DFT results

Ta(C2H5)F4 adsorbed on Al-terminated Al3Ta(110) was studied in rev-vdW-DF2 (remark: some starts fell apart, so it may be short-lived), where its shortest Ta(adsorbate)–Ta(surface) bond length equals 2.71 Å, its d_min(Ta–Al), adsorbate Ta to surface Al equals 2.95 Å, its d_min(F–Al), adsorbate F to surface Al equals 1.81 Å, its Ta-C bond length of the adsorbed species equals 2.21 Å, its length of the C–C bond in the adsorbed state equals 1.54 Å and its largest Ta-F bond length inside the adsorbate equals 2.19 Å. Ta(NH)F5 on N-terminated ε-TaN(10-11) was studied in rev-vdW-DF2 (remark: some starts fell apart, so it may be short-lived), where its shortest Ta(adsorbate)–Ta(surface) bond length equals 3.18 Å, its d_min(F–Ta), adsorbate F to surface Ta equals 2.08 Å, its d_min(N–Ta), adsorbate N to surface Ta equals 2.16 Å, its largest Ta-F bond length inside the adsorbate equals 2.31 Å, its Ta-N bond length of the adsorbed species equals 2.02 Å and its N-H bond length of the adsorbed species equals 1.03 Å.